Ba<sub>2</sub>SrZn<sub>2</sub> (P-3m1, No. 164) was studied in r2SCAN+D4, where its D(E) averaged from about 0.2 eV below to about 0.2 eV above E<sub>F</sub> equals 1.081 states/eV per atom.
Within MS-B86bl, NiAs-type SnCu (P63/mmc) is found to have a D(E) averaged from about 0.2 eV below to about 0.2 eV above E<sub>F</sub> of 0.324 states/eV per atom and an average Fermi velocity of 11.71 10⁵ m/s.
WRu3 (I4/mmm) was studied in r2SCAN, where its D(E) averaged from about 0.2 eV below to about 0.2 eV above E<sub>F</sub> equals 0.804 states/eV per atom, its average Fermi velocity equals 5.146 10⁵ m/s, its Drude ħω_p (rms average over x, y and z) equals 6.907 eV, its free-carrier plasma energy in the ab plane equals 6.802 eV, its ħω_p,c equals 7.111 eV and its direction-averaged ρλ equals 6.274 10⁻¹⁶ Ω m².
Ga<sub>3</sub>NAs<sub>2</sub> (P3m1, No. 156) was studied in PBEsol, where its D(E) averaged from about 0.2 eV below to about 0.2 eV above E<sub>F</sub> equals 0.098 states/eV per atom, its Drude ħω_p (rms average over x, y and z) equals 1.646 eV, its free-carrier plasma energy in the ab plane equals 1.823 eV, its ħω_p,c equals 1.219 eV, its direction-averaged ρλ equals 83.34 10⁻¹⁶ Ω m² and its basal-plane resistivity scaling figure of merit (ρ<sub>0λ</sub>) equals 69.94 10⁻¹⁶ Ω m².
Within vdW-DF-cx, BaSrCaFeS6 (F-43m) is found to have a D(E) averaged from about 0.2 eV below to about 0.2 eV above E<sub>F</sub> of 0.774 states/eV per atom, a spin polarization P close to the Fermi level of -43.98 % and a largest local magnetic moment (spin contribution) of 1.966 μ_B.
Ir<sub>3</sub>ZnGa<sub>2</sub> (P4/mmm, No. 123) was studied in r2SCAN+SOC, where its D(E) averaged from about 0.2 eV below to about 0.2 eV above E<sub>F</sub> equals 0.176 states/eV per atom.
Y<sub>3</sub>ZrO (Pm-3m, No. 221) was studied in PBEsol, where its D(E) averaged from about 0.2 eV below to about 0.2 eV above E<sub>F</sub> equals 1.132 states/eV per atom, its polycrystalline shear modulus in the Voigt-Reuss-Hill approximation equals 38.78 GPa, its E<sub>Hill</sub> equals 100.3 GPa, its C<sub>11</sub> equals 109.2 GPa, its C<sub>12</sub> equals 66.92 GPa and its C<sub>44</sub> equals 58.19 GPa.
Within PBEsol, Zr<sub>8</sub>Pd (I4/mmm, No. 139) (at the lattice parameters of Ta<sub>8</sub>Pd) is found to have a D(E) averaged from about 0.2 eV below to about 0.2 eV above E<sub>F</sub> of 1.268 states/eV per atom.
LaScP<sub>2</sub> (R-3m, No. 166) was studied in LAK, where its D(E) averaged from about 0.2 eV below to about 0.2 eV above E<sub>F</sub> equals 0.054 states/eV per atom.
Within HSE06, ZrAgGa2 (P4/mmm) is found to have a D(E) averaged from about 0.2 eV below to about 0.2 eV above E<sub>F</sub> of 0.279 states/eV per atom and an average Fermi velocity of 7.775 10⁵ m/s.
Within PBEsol, Sn<sub>4</sub>CdS<sub>3</sub>Se<sub>2</sub> (I4mm, No. 107) (at the lattice parameters of Pb<sub>4</sub>CdS<sub>3</sub>Se<sub>2</sub>) is found to have a D(E) averaged from about 0.2 eV below to about 0.2 eV above E<sub>F</sub> of 0.042 states/eV per atom.
ordered ScAl<sub>0.5</sub>In<sub>0.5</sub> (Fm-3m, No. 225) was studied in r2SCAN, where its D(E) averaged from about 0.2 eV below to about 0.2 eV above E<sub>F</sub> equals 0.464 states/eV per atom and its average Fermi velocity equals 2.913 10⁵ m/s.
Within r2SCAN, CuSiAsSe (R3m, No. 160) (at the lattice parameters of CuSiAsS) is found to have a D(E) averaged from about 0.2 eV below to about 0.2 eV above E<sub>F</sub> of 0.069 states/eV per atom.
Within r2SCAN+SOC, TaRu2 (P63/mmc) is found to have a D(E) averaged from about 0.2 eV below to about 0.2 eV above E<sub>F</sub> of 0.888 states/eV per atom.
ordered Mg<sub>0.5</sub>Cd<sub>1.5</sub>Pd (P6/mmm, No. 191) (at the lattice parameters of MgPd<sub>2</sub>Zn<sub>3</sub>) was studied in r2SCAN, where its D(E) averaged from about 0.2 eV below to about 0.2 eV above E<sub>F</sub> equals 0.313 states/eV per atom.
BaAgZnGa<sub>2</sub> (I-4m2, No. 119) was studied in rMS-RPBEl, where its D(E) averaged from about 0.2 eV below to about 0.2 eV above E<sub>F</sub> equals 0.542 states/eV per atom.